First-principles data

DFT (LDA) run on Ti4AuZn [P4/mmm], on the lattice of Ti4NiZn finished: electronic density of states near the Fermi level (within about 0.2 eV) = 0.682 states/eV per atom
DFT (LDA) run on B2 TiRu [Pm-3m], -4.5% uniaxial strain along [111] finished: electronic density of states near the Fermi level (within about 0.2 eV) = 0.266 states/eV per atom, average band velocity magnitude at EF = 7.464 10⁵ m/s, elastic strain energy = 24.88 meV atom⁻¹, uniaxial stress (tension positive) = -13.21 GPa
DFT-HSE06 run on YCd2 [P6/mmm] finished: electronic density of states near the Fermi level (within about 0.2 eV) = 0.556 states/eV per atom, average band velocity magnitude at EF = 6.391 10⁵ m/s
DFT-r2SCAN run on NbZrTi2N4 [Pmm2], lattice fixed to that of HfZrTi2N4 finished: electronic density of states near the Fermi level (within about 0.2 eV) = 0.442 states/eV per atom
DFT-HSE06 run on Sc2ZrIn [Pmm2] finished: electronic density of states near the Fermi level (within about 0.2 eV) = 0.469 states/eV per atom, average band velocity magnitude at EF = 3.350 10⁵ m/s
DFT-HSE06 run on Ta2Ru3IrAl2 [P4mm] finished: electronic density of states near the Fermi level (within about 0.2 eV) = 0.337 states/eV per atom
r2SCAN-L run on CrVCoSi [F-43m] finished: electronic density of states near the Fermi level (within about 0.2 eV) = 0.185 states/eV per atom, average band velocity magnitude at EF = 1.393 10⁵ m/s
DFT-PBEsol run on LiZrSe2 [P-3m1] finished: electronic density of states near the Fermi level (within about 0.2 eV) = 0.390 states/eV per atom, average band velocity magnitude at EF = 5.372 10⁵ m/s
r2SCAN+SOC run on MoWB [Cmcm] finished: electronic density of states near the Fermi level (within about 0.2 eV) = 0.384 states/eV per atom
DFT-PBEsol run on Lu2PdAg [P4/mmm], [110] axis strained uniaxially by +0.5% (remark: doubtful) finished: electronic density of states near the Fermi level (within about 0.2 eV) = 0.561 states/eV per atom, average band velocity magnitude at EF = 6.630 10⁵ m/s
r2SCAN+SOC run on Ba3La [Cmmm], lattice fixed to that of Ba3Sr finished: electronic density of states near the Fermi level (within about 0.2 eV) = 1.562 states/eV per atom, average band velocity magnitude at EF = 2.147 10⁵ m/s
OFR2 run on ZrWO4 [Cmmm] finished: electronic density of states near the Fermi level (within about 0.2 eV) = 0.756 states/eV per atom
optB88-vdW run on Cu8PdPt [P4/m], lattice fixed to that of Ir8PdPt finished: electronic density of states near the Fermi level (within about 0.2 eV) = 0.403 states/eV per atom
revTPSS run on LiGaTe2 (lithium gallium ditelluride) [P3m1] (remark: doubtful) finished: electronic density of states near the Fermi level (within about 0.2 eV) = 0.300 states/eV per atom
r2SCAN+D3(BJ)-ATM+SOC run on BaLaZn2Si2 [P-3m1] finished: electronic density of states near the Fermi level (within about 0.2 eV) = 0.527 states/eV per atom
DFT-HSE06 run on Zr2CuH2 [I4/mmm] (remark: doubtful: it relaxed to a cell whose proportions differ from the given one's by over 8%) finished: electronic density of states near the Fermi level (within about 0.2 eV) = 0.235 states/eV per atom
MS1 run on TaZr3C2N2 [P-6m2] finished: electronic density of states near the Fermi level (within about 0.2 eV) = 0.352 states/eV per atom
DFT-PBEsol run on NbGe2 [I4/mmm] finished: electronic density of states near the Fermi level (within about 0.2 eV) = 0.309 states/eV per atom, average band velocity magnitude at EF = 6.906 10⁵ m/s, isotropic shear modulus μ (Hill approximation) = 124.3 GPa, Young's modulus (Voigt–Reuss–Hill average) = 294.3 GPa, stiffness matrix element C11 = 248.4 GPa, stiffness matrix element C12 = 125.5 GPa
revTPSS run on WPt3 [Pm-3m] finished: electronic density of states near the Fermi level (within about 0.2 eV) = 1.640 states/eV per atom, average band velocity magnitude at EF = 2.801 10⁵ m/s
DFT-PBEsol run on ordered Sn0.4Si0.6 [Cm], lattice fixed to that of Ge2Si3 finished: electronic density of states near the Fermi level (within about 0.2 eV) = 0.100 states/eV per atom
WC run on ScRhNiZn [F-43m] (remark: doubtful: the average over energy may be far from the value at the Fermi level itself, and can even change the other way) finished: electronic density of states near the Fermi level (within about 0.2 eV) = 0.545 states/eV per atom
DFT-PBEsol run on CdMoN2 [P63/mmc] finished: electronic density of states near the Fermi level (within about 0.2 eV) = 0.130 states/eV per atom
rMGGAC run on Zr2SSeTe2 [P3m1], -3% biaxial strain in the (0001) plane finished: electronic density of states near the Fermi level (within about 0.2 eV) = 0.185 states/eV per atom
DFT-r2SCAN run on NiCu3Ag2 [P-3m1], [0001] axis strained uniaxially by +2% finished: electronic density of states near the Fermi level (within about 0.2 eV) = 0.445 states/eV per atom, elastic strain energy = 2.883 meV atom⁻¹, uniaxial stress (tension positive) = 3.144 GPa
rVV10 run on Pt3SSe3Te2 [P3m1] finished: electronic density of states near the Fermi level (within about 0.2 eV) = 0.350 states/eV per atom, isotropic shear modulus μ (Hill approximation) = 25.95 GPa, Young's modulus (Voigt–Reuss–Hill average) = 66.33 GPa, stiffness matrix element C11 = 144.6 GPa, stiffness matrix element C12 = 49.82 GPa, stiffness matrix element C13 = 35.38 GPa
DFT-PBEsol run on Nb2Ti3Mn [R-3m] finished: electronic density of states near the Fermi level (within about 0.2 eV) = 0.840 states/eV per atom, isotropic shear modulus μ (Hill approximation) = 61.83 GPa, Young's modulus (Voigt–Reuss–Hill average) = 164.5 GPa, stiffness matrix element C11 = 243.0 GPa, stiffness matrix element C12 = 87.26 GPa, stiffness matrix element C13 = 136.6 GPa
DFT-HSE06 run on YRh2Sn [I4/mmm] finished: electronic density of states near the Fermi level (within about 0.2 eV) = 0.257 states/eV per atom, average band velocity magnitude at EF = 7.715 10⁵ m/s
vdW-DF2 run on Rh2ZnIn [P4/mmm] finished: electronic density of states near the Fermi level (within about 0.2 eV) = 0.394 states/eV per atom, average band velocity magnitude at EF = 5.193 10⁵ m/s
HSE12 run on MgTi [P-6m2] finished: electronic density of states near the Fermi level (within about 0.2 eV) = 0.383 states/eV per atom
r2SCAN+D3(BJ) run on MoW2N3 [Cm] finished: electronic density of states near the Fermi level (within about 0.2 eV) = 0.496 states/eV per atom
MS-B86bl run on HfNiP [P-6m2] finished: electronic density of states near the Fermi level (within about 0.2 eV) = 0.534 states/eV per atom, average band velocity magnitude at EF = 4.365 10⁵ m/s
DFT-PBEsol run on SnHg3Se2Te2 [Fmm2], lattice fixed to that of SnPb3Se2Te2 finished: electronic density of states near the Fermi level (within about 0.2 eV) = 0.440 states/eV per atom